Formula	Symmetry	Case	Theory	Remark	Result
trigonal Pd<sub>2</sub>V<sub>5</sub>Mo<sub>2</sub>N<sub>6</sub>(0001) surface	P3m1, no. 156	-	r²SCAN	on the second side of (0001), next to Pd	r2SCAN activation energy for H<sub>2</sub> dissociation from the gas phase 0.02 eV; dissociation barrier of adsorbed H<sub>2</sub> (r2SCAN) 0.18 eV; r2SCAN transition-state energy for H<sub>2</sub> dissociation 0.02 eV; DFT-r2SCAN energy of side-by-side H<sub>2</sub> dissociation products -0.60 eV
hexagonal Hf<sub>3</sub>PbB<sub>5</sub>(0001) surface	P-6m2, no. 187	-	r²SCAN	on (0001), next to Pb	r2SCAN activation energy for H<sub>2</sub> dissociation from the gas phase 1.88 eV; r2SCAN transition-state energy for H<sub>2</sub> dissociation 1.88 eV; DFT-r2SCAN energy of side-by-side H<sub>2</sub> dissociation products 1.52 eV
cubic LaTh<sub>3</sub>CN<sub>3</sub>(100) surface	Pm-3m, no. 221	-	r²SCAN	on the Th2CN side of (100), next to Th	r2SCAN activation energy for H<sub>2</sub> dissociation from the gas phase 0.09 eV; dissociation barrier of adsorbed H<sub>2</sub> (r2SCAN) 0.19 eV; r2SCAN transition-state energy for H<sub>2</sub> dissociation 0.09 eV
trigonal MgTiV<sub>4</sub>O<sub>9</sub>(01-12) surface	P-3, no. 147	-	r²SCAN	on (01−12), next to O and V	r2SCAN activation energy for H<sub>2</sub> dissociation from the gas phase 0.36 eV; dissociation barrier of adsorbed H<sub>2</sub> (r2SCAN) 0.64 eV; r2SCAN transition-state energy for H<sub>2</sub> dissociation 0.36 eV; DFT-r2SCAN energy of side-by-side H<sub>2</sub> dissociation products 0.10 eV
ZrNiH3	Cmcm	(010) surface	r²SCAN	on (010), nearest to Ni and Zr	r2SCAN activation energy for H<sub>2</sub> dissociation from the gas phase 0.59 eV; dissociation barrier of adsorbed H<sub>2</sub> (r2SCAN) 0.87 eV; r2SCAN transition-state energy for H<sub>2</sub> dissociation 0.59 eV
B20 CoGe	P213	(110) surface	r²SCAN	on the first side of (110), nearest to Co	r2SCAN activation energy for H<sub>2</sub> dissociation from the gas phase 0.13 eV; dissociation barrier of adsorbed H<sub>2</sub> (r2SCAN) 0.03 eV; DFT-r2SCAN energy of side-by-side H<sub>2</sub> dissociation products -0.16 eV
tetragonal Ta<sub>9</sub>TlGaTe<sub>4</sub>(001) surface	P4/mmm, no. 123	-	r²SCAN	on (001), next to Ta and Tl	r2SCAN activation energy for H<sub>2</sub> dissociation from the gas phase 1.21 eV; r2SCAN transition-state energy for H<sub>2</sub> dissociation 1.21 eV; DFT-r2SCAN energy of side-by-side H<sub>2</sub> dissociation products 0.62 eV
orthorhombic CuInS<sub>2</sub> (copper indium disulfide)	Pna2<sub>1</sub>, no. 33	(120) slab	r²SCAN	on (120), next to In and S	r2SCAN activation energy for H<sub>2</sub> dissociation from the gas phase 0.58 eV; dissociation barrier of adsorbed H<sub>2</sub> (r2SCAN) 0.65 eV; r2SCAN transition-state energy for H<sub>2</sub> dissociation 0.58 eV; DFT-r2SCAN energy of side-by-side H<sub>2</sub> dissociation products -0.37 eV
cubic Tb<sub>3</sub>AlBr<sub>3</sub>(100) surface	Pm-3m, no. 221	-	r²SCAN	on the Tb2AlBr side of (100), nearest to Al and Tb	r2SCAN activation energy for H<sub>2</sub> dissociation from the gas phase 0.18 eV; dissociation barrier of adsorbed H<sub>2</sub> (r2SCAN) 0.49 eV; r2SCAN transition-state energy for H<sub>2</sub> dissociation 0.18 eV
orthorhombic Pr<sub>3</sub>Tb<sub>3</sub>Al<sub>2</sub>Br<sub>6</sub>(010) surface	Fmmm, no. 69	-	r²SCAN	on the PrTb3Al2Br2 side of (010), nearest to Al and Tb	r2SCAN activation energy for H<sub>2</sub> dissociation from the gas phase 0.12 eV; dissociation barrier of adsorbed H<sub>2</sub> (r2SCAN) 0.44 eV; r2SCAN transition-state energy for H<sub>2</sub> dissociation 0.12 eV
cubic CaPdTe(100) surface	F-43m, no. 216	-	r²SCAN	on (100), with the saddle 0.09 eV below the gas	r2SCAN activation energy for H<sub>2</sub> dissociation from the gas phase 0 eV
monoclinic P<sub>4</sub>O<sub>6</sub>S(100) surface	P2<sub>1</sub>/c, no. 14	-	r²SCAN	on (100), next to P	r2SCAN activation energy for H<sub>2</sub> dissociation from the gas phase 1.5 eV; DFT-r2SCAN energy of side-by-side H<sub>2</sub> dissociation products 1.22 eV; r2SCAN transition-state energy for H<sub>2</sub> dissociation 1.50 eV